ωB97M-V//ωB97X-D3(BJ) run on gas-phase dissociative electron attachment e⁻ + Zr(NMe2)3(O2CH) → Zr(NMe2)3⁻ + O2CH (remark: not checked against measurements) finished: thermochemical threshold at 0 K = 5.70 eV
B2GP-PLYP-D3(BJ)//ωB97X-D3(BJ) run on gas-phase ion-pair formation e⁻ + NbCl4(OSiMe3) → NbCl3(OSiMe3)⁺ + Cl⁻ + e⁻ (remark: not checked against measurements) finished: thermochemical threshold at 0 K = 6.43 eV
CCSD(T)//ωB97X-D3(BJ) run on the gas-phase dissociative electron attachment e⁻ + LaCl2(NHtBu) → LaCl(NHtBu) + Cl⁻ (remark: not checked against measurements) finished: thermochemical threshold at 0 K = 1.76 eV
CCSD(T)//ωB97X-D3(BJ) run on the gas-phase dissociative ionization e⁻ + AlBr3(py) → AlBr3 + pyridine⁺ + 2 e⁻, py: pyridine (remark: not checked against measurements) finished: thermochemical threshold at 0 K = 10.93 eV
CCSD(T)//ωB97X-D3(BJ) run on the gas-phase ion-pair formation e⁻ + MoCl6 → MoCl5⁺ + Cl⁻ + e⁻ (remark: not checked against measurements; some of this molecule's thresholds have a large triples correction) finished: thermochemical threshold at 0 K = 6.91 eV
CCSD(T)//ωB97X-D3(BJ) run on gas-phase ion-pair formation e⁻ + ZrCl2(NEtMe) → ZrCl2⁻ + NEtMe⁺ (rearranged) + e⁻ (remark: not checked against measurements) finished: thermochemical threshold at 0 K = 7.90 eV
ωB97M-V//ωB97X-D3(BJ) run on gas-phase dissociative electron attachment e⁻ + ScCp2Br → ScCp2⁻ + Br (remark: not checked against measurements; a ground state's spin is unsure) finished: thermochemical threshold at 0 K = 4.41 eV
r2SCAN-D4//ωB97X-D3(BJ) run on the gas-phase dissociative ionization e⁻ + PtMe3(NH2) → PtMe2(NH2)⁺ + CH3 + 2 e⁻ (remark: not checked against measurements) finished: thermochemical threshold at 0 K = 9.06 eV
r2SCAN-D4//ωB97X-D3(BJ) run on the gas-phase dissociative ionization e⁻ + TaCl4(SMe) → TaCl4 + SMe⁺ (rearranged) + 2 e⁻ (remark: not checked against measurements) finished: thermochemical threshold at 0 K = 10.78 eV
PBE0-D3(BJ)//ωB97X-D3(BJ) run on the gas-phase dissociative ionization e⁻ + Pt(CO)3(py) → Pt(CO)3⁺ + pyridine + 2 e⁻, py: pyridine (remark: not checked against measurements) finished: thermochemical threshold at 0 K = 8.92 eV
B2GP-PLYP-D3(BJ)//ωB97X-D3(BJ) run on gas-phase ion-pair formation e⁻ + PH2(SMe) → PH2⁻ + SMe⁺ (rearranged) + e⁻ (remark: not checked against measurements) finished: thermochemical threshold at 0 K = 9.44 eV
B2GP-PLYP-D3(BJ)//ωB97X-D3(BJ) run on gas-phase dissociative ionization e⁻ + ZrH(iPr)3 → Zr(iPr)3 + H⁺ + 2 e⁻ (remark: not checked against measurements) finished: thermochemical threshold at 0 K = 16.83 eV
ωB97M-V//ωB97X-D3(BJ) run on gas-phase dissociative electron attachment e⁻ + TiCl3(dmp) → TiCl2(dmp) + Cl⁻, dmp: 3-dimethylaminopropyl (remark: not checked against measurements) finished: thermochemical threshold at 0 K = -0.15 eV
B2GP-PLYP-D3(BJ)//ωB97X-D3(BJ) run on gas-phase ion-pair formation e⁻ + Cr(CO)4(NMe3) → Cr(CO)3(NMe3)⁻ + CO⁺ + e⁻ (remark: not checked against measurements; the double hybrid and the other functionals disagree; spin-contaminated) finished: thermochemical threshold at 0 K = 16.27 eV
B2GP-PLYP-D3(BJ)//ωB97X-D3(BJ) run on gas-phase ion-pair formation e⁻ + HfCl3(hmds) → HfCl2(hmds)⁺ (rearranged) + Cl⁻ + e⁻, hmds: bis(trimethylsilyl)amido (remark: not checked against measurements) finished: thermochemical threshold at 0 K = 7.17 eV
PBE0-D3(BJ)//ωB97X-D3(BJ) run on the gas-phase dissociative ionization e⁻ + Fe(C2Me2)(CO)4 → Fe(C2Me2)(CO)3 + CO⁺ + 2 e⁻, C2Me2: 2-butyne (remark: not checked against measurements) finished: thermochemical threshold at 0 K = 14.74 eV
CCSD(T)//ωB97X-D3(BJ) run on gas-phase dissociative electron attachment e⁻ + ZnMe(OAc) → ZnMe + OAc⁻ (remark: not checked against measurements) finished: thermochemical threshold at 0 K = 1.55 eV
r2SCAN-D4//ωB97X-D3(BJ) run on gas-phase dissociative ionization e⁻ + Y(SMe)3 → Y(SMe)2 + SMe⁺ (rearranged) + 2 e⁻ (remark: not checked against measurements) finished: thermochemical threshold at 0 K = 11.77 eV
B2GP-PLYP-D3(BJ)//ωB97X-D3(BJ) run on gas-phase dissociative electron attachment e⁻ + CrO2(OH)(OtBu) → CrO(OH)(OtBu) + O⁻ (remark: not checked against measurements; the double hybrid and the other functionals disagree; spin-contaminated) finished: thermochemical threshold at 0 K = 4.80 eV
ωB97M-V//ωB97X-D3(BJ) run on the gas-phase dissociative electron attachment e⁻ + NbF5(PMe3) → NbF4(PMe3)⁻ + F (remark: not checked against measurements) finished: thermochemical threshold at 0 K = 4.37 eV
ωB97M-V//ωB97X-D3(BJ) run on gas-phase dissociative ionization e⁻ + Mg(OH)(dmap) → Mg(dmap) + OH⁺ + 2 e⁻, dmap: 1-dimethylamino-2-propoxo (remark: not checked against measurements) finished: thermochemical threshold at 0 K = 17.97 eV
B2GP-PLYP-D3(BJ)//ωB97X-D3(BJ) run on gas-phase dissociative ionization e⁻ + SbCl2(OSiMe3) → SbCl2⁺ + OSiMe3 + 2 e⁻ (remark: not checked against measurements) finished: thermochemical threshold at 0 K = 12.26 eV
B2GP-PLYP-D3(BJ)//ωB97X-D3(BJ) run on gas-phase dissociative ionization e⁻ + CoCp(C2Me2) → CoCp⁺ + MeC≡CMe + 2 e⁻, C2Me2: 2-butyne (remark: not checked against measurements; a ground state's spin is unsure; spin-contaminated) finished: thermochemical threshold at 0 K = 8.66 eV
PBE0-D3(BJ)//ωB97X-D3(BJ) run on gas-phase dissociative electron attachment e⁻ + Mn(iPr-amd)2 → Mn(iPr-amd) + iPr-amd⁻, iPr-amd: N,N'-diisopropylacetamidinato (remark: not checked against measurements) finished: thermochemical threshold at 0 K = 2.21 eV
CCSD(T)//ωB97X-D3(BJ) run on gas-phase dissociative electron attachment e⁻ + SeH(OSiMe3) → SeH⁻ + OSiMe3 (remark: not checked against measurements) finished: thermochemical threshold at 0 K = 0.62 eV
B2GP-PLYP-D3(BJ)//ωB97X-D3(BJ) run on gas-phase DEA to SnF(hmds) forming SnF⁻ + hmds, hmds: bis(trimethylsilyl)amido (remark: not checked against measurements) finished: thermochemical threshold at 0 K = 2.72 eV
ωB97M-V//ωB97X-D3(BJ) run on gas-phase dissociative ionization e⁻ + Mn(OH)(hfac) → Mn(OH)⁺ + hfac + 2 e⁻, hfac: hexafluoroacetylacetonato (remark: not checked against measurements) finished: thermochemical threshold at 0 K = 12.09 eV
r2SCAN-D4//ωB97X-D3(BJ) run on the gas-phase ion-pair formation e⁻ + SiCl3(hmds) → SiCl2(hmds)⁺ (rearranged) + Cl⁻ + e⁻, hmds: bis(trimethylsilyl)amido (remark: not checked against measurements) finished: thermochemical threshold at 0 K = 6.53 eV
PBE0-D3(BJ)//ωB97X-D3(BJ) run on the gas-phase dissociative electron attachment e⁻ + MnCp(CO)(N2) → MnCp(N2)⁻ (as loosely held pieces) + CO (remark: not checked against measurements; a ground state's spin is unsure) finished: thermochemical threshold at 0 K = 0.41 eV
ωB97M-V//ωB97X-D3(BJ) run on gas-phase dissociative electron attachment e⁻ + AsH(OiPr)2 → AsH(OiPr) + OiPr⁻ (remark: not checked against measurements) finished: thermochemical threshold at 0 K = 1.41 eV
B2GP-PLYP-D3(BJ)//ωB97X-D3(BJ) run on the gas-phase dissociative electron attachment e⁻ + Sb(NEtMe)2(OH) → Sb(NEtMe)2⁻ + OH (remark: not checked against measurements) finished: thermochemical threshold at 0 K = 2.60 eV
CCSD(T)//ωB97X-D3(BJ) run on gas-phase ion-pair formation e⁻ + SiMe3(iBu) → SiMe3⁻ + iBu⁺ (rearranged) + e⁻ (remark: not checked against measurements) finished: thermochemical threshold at 0 K = 9.48 eV